Calculated properties

formula & symmetry & case & theory & remark & result \\
\hline
orthorhombic nickel monosilicide (NiSi) & Pnma & MnP-type structure, axes b < a < c, in compression along [010], other stresses relaxed & RPBE & not well converged with the k-mesh, so an early peak may not be real & true compressive stress (at 0.8% compressive strain) 0.58 GPa; true compressive stress (at 2% compressive strain) 1.41 GPa; true compressive stress (at 2.5% compressive strain) 1.72 GPa; true compressive stress (at 3% compressive strain) 1.86 GPa; true compressive stress (at 3.2% compressive strain) 1.87 GPa; true compressive stress (at 3.5% compressive strain) 1.81 GPa \\
amorphous In-Ga oxide (In:Ga = 2:1) & - & O atom (bonded to 3 In and 1 Ga at 2.06 to 2.13 Å), defect-free, quenched sample 2 & r2SCAN with semicore states & such values missed their lab check; a learned potential made the glass & quadrupole coupling C_Q of ¹⁷O 1.25 MHz \\
Sb on Ge's site in free-standing monolayer GeSe (puckered) & - & - & dielectric-dependent range-separated hybrid r2SCAN & one charge is never the lowest in HSE06 (negative U); such values missed their lab check & transition level above valence band (+1/0) 1.34 eV; transition level below conduction band (+1/0) 1.31 eV; transition level relative to the vacuum level (+1/0) -4.17 eV; transition level above valence band (0/-1) 1.46 eV; transition level below conduction band (0/-1) 1.20 eV; transition level relative to the vacuum level (0/-1) -4.06 eV \\
interstitial N at the coincidence interface of IrAl(110) with Ta-terminated WC-type TaN(0001) & - & one solute atom per 1.14 nm², matched at 9:16 surface cells, rotated by 5.9°, TaN strained by -0.4% and -4.2% & DFT-r2SCAN & this method missed its lab check; an idealized interface, with no sites tried inside the TaN; the host has moments that may be an artifact; the conductor would break within itself first & Rice-Wang change in the work of separation per solute atom (negative if embrittling) (solute on the IrAl fracture surface) 0.82 eV; change in the work of separation per area (solute on the IrAl fracture surface) 0.12 J/m² \\
diamond cubic silicon & - & iron–boron complex (Fe(i)–B(Si)), charge 0, spin 3/2, about C3v symmetry, nucleus: Si with 4 Si at 2.35 to 2.36 Å, 4.54 Å from the atom with the most spin, mean of 3 alike & DD-PBE0 on HSE06 geometries & the isotropic part lacks core polarization & isotropic ²⁹Si hyperfine coupling a -2.79 MHz; axial ²⁹Si hyperfine coupling b (A∥ = a + 2b) -0.36 MHz \\
sinoite (disilicon dinitride oxide) & - & vacancy–oxygen complex (VN–ON), in its lowest form at each charge & DFT-HSE06 & not checked against measurements & relaxation volume (charge 0) -2.2 Å³; slope of the formation energy with tensile biaxial strain in the (001) plane (charge 0) -128 meV/%; slope of the formation energy with tensile strain under uniaxial stress along [100] (charge 0) -16 meV/% \\
freestanding monolayer 2H-MoTe2 with CN at the Te site & - & - & DFT-HSE06 & - & highest stable charge 1 e; lowest stable charge -1 e \\
tetragonal dititanium nitride (Ti2N) & P42/mnm & germanium diffusion by exchange with a vacancy, on Ti's site, paired with a vacancy of Ti, rich limits set by the pure elements or spontaneous vacancies, ignoring other compounds & PBEsol on r2SCAN geometries & the same calculation in r2SCAN missed its lab check; diffusion in real samples may be far faster & activation energy of diffusion with equilibrium vacancies (Ti-rich) 5.60 eV; activation energy of diffusion with equilibrium vacancies (N-rich) 3.40 eV \\